Simulation summary

## cubic In2Y6CO [Fm-3m], neutral indium-on-yttrium antisite defect, 30-atom supercell
r²SCAN results
N(E) within ~0.4 eV of E_F: 0.414 states/eV per atom

## tetragonal Pd2Nb5(100) [I4/mmm], 6.6 Å thick
rev-vdW-DF2 results
N(E) within ~0.2 eV of E_F: 1.310 states/eV per atom

## monoclinic In8Au5Sb2 [Cm], neutral indium vacancy defect (site 4 of 8), 45-atom supercell
r²SCAN results
remark: doubtful
N(E) within ~0.4 eV of E_F: 0.310 states/eV per atom

## rhombohedral In3ScSi4O14 [R-3m]
DD-RSH-CAM results
calculated energy band gap: 5.50 eV

## tetragonal GaRhLa(100) [P4/nmm], 6.4 Å thick
r²SCAN results
surface energy: 1.04 J/m^2

## monoclinic copper(I) telluride [C2/m], neutral tellurium-on-copper antisite defect (11-fold site), 24-atom supercell
HSE06+D3(BJ) results
N(E) within ~0.4 eV of E_F: 0.199 states/eV per atom

## tetragonal AuLaBa2 [P4mm]
r²SCAN results
N(E) within ~0.4 eV of E_F: 1.197 states/eV per atom

## Zr3CoGe2 [Pnma], (100) surface, 10.6 Å film
MACE-MPA-0 (machine-learned potential) results
surface energy: 1.69 J/m^2

## tetragonal Ti5CN4 [I4/mmm]
r2SCAN+rVV10 results
N(E) within ~0.2 eV of E_F: 0.373 states/eV per atom

## tetragonal Cu2PdCo5O2 [I4/mmm]
SevenNet-0 (machine-learned potential) results
remark: doubtful: it relaxed to a cell whose proportions differ from the given one's by over 8%
compression modulus: 559 GPa

## tetragonal Zn2CuY3(110) [P4/mmm], 9.8 Å thick
HSE12 results
electron work function: 3.41 eV

## Zr3TiN4 [I4/mmm], neutral H interstitial, 32-atom cell
HSE results
N(E) within ~0.4 eV of E_F: 0.316 states/eV per atom

## Ge2Sn4S4TeSe [Cm]
PET-MAD-S 1.6 (machine-learned potential) results
highest Gamma-point phonon wavenumber of the calculated cell: 248.4 1/cm

## trigonal RhSrO6At [P312], neutral hydrogen interstitial, 27-atom supercell, referenced to the pure elements
r²SCAN results
defect formation energy: 2.40 eV

## monoclinic Pt2SnHfS8 [Cm], bismuth replacing tin, sublattice concentration 1/4
r2SCAN+D3(BJ) results
total spin magnetic moment of the cell: 1 μ_B
highest spin moment of any atom: 0.138 μ_B

## Zn2PdNb, (110) film, thickness: approx. 8 Å, indexing: ordered cell
HSE results
electron work function: 4.33 eV

## monoclinic Ga2S3 [Cc], Te substituting for S (site 2 of 3), 1 in 18
DFT-LDA results
calculated largest energy gap near the Fermi level: 0.987 eV
calculated ε(lowest unoccupied) − ε(highest occupied): 0.987 eV
experimental value: undoped Ga2S3 (Cc): band gap = 3.2 eV

## SrCr2P2 [I4/mmm], La substituting for Sr, 1 in 5
GGA-PBEsol results
substitutional energy: -0.75 eV

## Sb4S3Te3 [P2/m], sheet, 3 layers
rMS-RPBEl results
remark: doubtful: the gap is so narrow that the bands may be crossed or inverted
calculated energy band gap: 0.06 eV

## rhombohedral MgCsH3 [R-3m], oxygen replacing hydrogen (site 1 of 2), with 11.1% oxygen
GGA-PBEsol results
total spin magnetic moment of the cell: 0.964 μ_B
highest spin moment of any atom: 0.220 μ_B

## hexagonal AlInLa [P-6m2]
GGA-PBEsol results
a-axis lattice constant: 4.761 Å
c lattice constant: 3.855 Å

## CsPdO6I [P312], neutral Kr interstitial, 27-atom cell, from the pure elements
MACE-MPA-0 (machine-learned potential) results
defect formation energy: 1.65 eV

## rhombohedral TiSTe [R-3m]
optB88-vdW results
remark: doubtful: it includes the strain energy of another functional's geometry
E_form: -1.16 eV/atom

## monoclinic Zn4Mg3O7 [C2/m], neutral zinc vacancy defect (site 1 of 2), 42-atom supercell
DFT-LDA results
remark: doubtful: the moment doesn't fit the electron count, so bands are partly filled on this k-mesh
total spin magnetic moment of the cell: 1.74 μ_B
highest spin moment of any atom: 0.168 μ_B